Calculated properties

| crystal | case | functional | remark | result |
|---|---|---|---|---|
| CO₂ adsorbed on the α-quartz SiO₂ (0001) surface (9.7 geminal silanols nm⁻²) | coverage 0.70 per nm², intact | r²SCAN+rVV10 | this method missed its lab check | adsorption energy (negative if bound) -0.26 eV |
| trisilylamine adsorbed on Si(100)-(2×1), with one OH and one H on each dimer, and every OH on the same side of the row | coverage 0.85 per nm², intact | ωB97M-V//r²SCAN+rVV10 | not checked against measurements | adsorption energy (negative if bound) -0.69 eV |
| MeSO3H adsorbed on 4H-SiC(0001), with one OH on each top Si atom | coverage 1.02 per nm², intact | RPBE-D3//r²SCAN+rVV10 | not checked against measurements; an idealized termination | adsorption energy (negative if bound) -0.66 eV |
| SiH₃CH₃ adsorbate on Mo(110) | - | RPBE//rev-vdW-DF2 | the same calculation in rev-vdW-DF2 missed its lab check; some starts fell apart, so it may be short-lived | adsorption energy E_ads (negative = bound) -1.20 eV; E_form (ref. CH₄(g), SiH₄(g), H₂(g)) -0.87 eV |
| NH₃ adsorbate on a clean TiO₂(001) substrate (anatase phase) | coverage 0.78 per nm², intact | rev-vdW-DF2//r²SCAN+rVV10 | the real surface's reconstruction is left out; a bond of the surface opens | adsorption energy (negative if bound) -1.61 eV |
| adsorption system of SiH₃Cl on hydroxylated Al₂O₃(0001) (α phase), 15.3 bridging OH nm^-2 | coverage 0.73 per nm², intact | ωB97M-V//r²SCAN+rVV10 | not checked against measurements | adsorption energy (negative if bound) -0.49 eV |
| O₃ adsorbed on chlorinated m-HfO₂(1̄11) (2.3 nm⁻² terminal Cl, 6.9 nm⁻² bridging Cl) | coverage 0.76 per nm², intact | RPBE-D3//r²SCAN+rVV10 | not checked against measurements; at best metastable, as a reacted form is lower in r2SCAN+rVV10 | adsorption energy (negative if bound) -0.14 eV |
| trisilylamine adsorbed on Ru(0001), with a quarter layer of O in hcp hollows (2×2) | coverage 0.99 per nm², intact | rev-vdW-DF2 | not checked against measurements; at best metastable, as a reacted form is lower in r2SCAN+rVV10 | adsorption energy (negative if bound) -1.33 eV |